First-principles data

monoclinic BaSr5O2S4 (Cm) by HSE06 => formation energy per atom -2.36 eV per atom
cubic NbMn4Pb (F-43m) by LDA (remark: doubtful) => formation energy per atom 0.16 eV per atom
rhombohedral ScZn3AlO6 (R3m) by HSE06 (remark: doubtful: it includes the strain energy of another functional's geometry) => formation energy per atom -2.40 eV per atom
orthorhombic Nb6Mo2WPt3 (Immm) by PET-OMat-S (machine-learned potential) => formation energy per atom -0.18 eV per atom
Sc2ZrPt3 (Immm) by SevenNet-l3i5 (machine-learned potential) => formation energy per atom -1.18 eV per atom
hexagonal Ni2Si3 (P63/mmc) by AM05 => formation energy per atom -0.51 eV per atom
ZnSc2GeN4 (I-4) by r2SCAN => formation energy per atom -1.05 eV per atom
hexagonal HfTi2 (P-6m2) by r2SCAN => formation energy per atom 0.07 eV per atom
hexagonal MgNb2B6 (P6/mmm) by r2SCAN => formation energy per atom -0.63 eV per atom
K2PdO2 (Cmc21) by PBEsol => formation energy per atom -1.07 eV per atom
rhombohedral Hf3W2 (R-3m) by vdW-DF3-opt2 => formation energy per atom 0.02 eV per atom
tetragonal YAu5 (P4/mmm) by vdW-DF => formation energy per atom -0.41 eV per atom